GGA-PBEsol predicts that a substitutional In impurity at the Au site (InAu) in AuMg2BaSi [I4mm] (on 1 of 5 sublattice sites) has a DOS near E_F (about ±0.4 eV) of 0.407 states/eV per atom.
GGA-PBEsol predicts that Cd substituting for Co in Co2ZrSi2 [I4/mmm] (25% Cd) has a DOS near E_F (about ±0.4 eV) of 0.605 states/eV per atom.